HfZr2N3(010) (space group Immm, orthorhombic), film thickness 6.8 Å | PBEsol | density of electronic states g(E) within roughly 0.2 eV on either side of the Fermi level: 0.334 states/eV per atom
NbMoTe4 (space group P-6m2, hexagonal) | optB88-vdW | density of electronic states g(E) within roughly 0.4 eV on either side of the Fermi level: 0.471 states/eV per atom
Ga2AlAs3 (space group P3m1, trigonal), neutral As-site vacancy (VAs) (next to 4 Ga), calculated in a cell of 24 atoms | PBE (remark: doubtful: the moment doesn't fit the electron count, so bands are partly filled on this k-mesh) | net magnetic moment of the simulation cell (spin only): 0.772 μB | largest local spin magnetic moment μ_spin: 0.066 μB
Ga5BP6 (space group P3m1, trigonal), C atom occupying a P lattice site (CP) (site 3 of 6), 1 in every 18 substituted | r2SCAN | substitutional energy: 2.21 eV